We ran LAK on r2SCAN geometries on Ce-doped rutile GeO₂ (P42/mnm) with 6.25% of the Ge sites substituted (2.2×10²¹ cm⁻³) (periodic array of neutral dopants, undoped r2SCAN lattice, site symmetry mmm, no SOC) (remark: not checked against measurements; another form is close in energy, and other methods may prefer it) and found that its shift of the valence band edge on doping (aligned at the host's cores) is 0.015 eV, its spectral weight kept by the valence band edge is 94 %, its share of the valence band edge on Ce is 0.1 %, its shift of the conduction band edge on doping (aligned at the host's cores) is 0.382 eV, its spectral weight kept by the conduction band edge is 83 % and its share of the conduction band edge on Ce is 0.3 %.

When wurtzite CdS (P63mc) with Al on 6.25% of the Cd sites (1.2×10²¹ cm⁻³) (periodic array of neutral dopants, at the undoped r2SCAN+rVV10 lattice, no spin-orbit coupling) is calculated with LAK on r2SCAN geometries (remark: not checked against measurements), the shift of the valence band edge on doping (aligned at the host's cores) is -0.057 eV, the spectral weight kept by the valence band edge is 80 %, the share of the valence band edge on Al is 0.1 %, the shift of the conduction band edge on doping (aligned at the host's cores) is -0.137 eV, the spectral weight kept by the conduction band edge is 96 % and the share of the conduction band edge on Al is 3.6 %.